Computed values

the potassium gold selenide KAuSe (Cmcm) was studied in optB86b-vdW, where its theoretical E_g^dir equals 2.103 eV.

Sr2BaBN3 (P4/mmm) was studied in r2SCANh, where its theoretical E_g^dir equals 0.975 eV.

Within HSE06, BeZnS2 (P-4m2) (+1.5% uniaxial strain along [001]) is found to have a theoretical E_g^dir of 4.264 eV.

the rubidium sodium zinc phosphide RbNaZn2P2 (P-3m1) was studied in TASK, where its theoretical E_g^dir equals 2.586 eV.

Within HSE06, GaAlB3N5 (R3m) ((0001)-plane biaxial strain: +1.5%) is found to have a theoretical E_g^dir of 5.037 eV, a strain energy per atom of 6.976 meV atom⁻¹ and a ⟨σ_∥⟩ (tension positive) of 9.305 GPa.

Within HSE06, CaBe2PAs (I4mm) (using the SrBe2PAs cell parameters) is found to have a theoretical E_g^dir of 1.496 eV.

YSAt (P2_1/m) (using the BiSAt cell parameters) was studied in r2SCAN, where its theoretical E_g^dir equals 3.367 eV.

Within HSE06, ordered Al0.5In0.5O (I4mm) is found to have a theoretical E_g^dir of 3.528 eV.